| compound | system | functional | remark | result |
|---|---|---|---|---|
| a free-standing (100) film of 3 cation layers cut from polar orthorhombic (Pmn21) HfO2 | indexed on a 3.4 × 5.1 × 3.8 Å cell, bare | r2SCAN+rVV10 | not checked against measurements; it may have no barrier to the lower form; only metastable | polar displacement at the film center normalized to the bulk value (along the bulk polar direction) 126 %; in-plane polar displacement of cations relative to anions at the film centre (magnitude) 0.400 Å; magnitude of the out-of-plane cation off-centering relative to the anions at the slab center 0.000 Å |
| a free-standing (001) film of 12 cation layers cut from polar orthorhombic (Pca21) ZrO2 | polar axis c, with 1 × (F⁻ added on the positive face and O replaced by F on the negative face) per 27 Å² cell | r2SCAN+rVV10 | not checked against measurements | polar displacement at the film center normalized to the bulk value (along the bulk polar direction) 108 %; in-plane polar displacement of cations relative to anions at the film centre (magnitude) 0.003 Å; polar shift of the cation sublattice against the anion sublattice at the slab center, toward the positive face 0.313 Å |
| a free-standing (101) film of 8 cation layers cut from polar orthorhombic (Pca21) Hf0.5Zr0.5O2 | polar axis c, Hf and Zr in alternate planes, at +3% biaxial strain, with 1 × (OH⁻ added on the positive face and H⁺ added on the negative face) per 39 Å² cell | r2SCAN+rVV10 | not checked against measurements | polar displacement at the film center normalized to the bulk value (along the bulk polar direction) 114 %; in-plane polar displacement of cations relative to anions at the film centre (magnitude) 0.188 Å; polar shift of the cation sublattice against the anion sublattice at the slab center, toward the positive face 0.197 Å |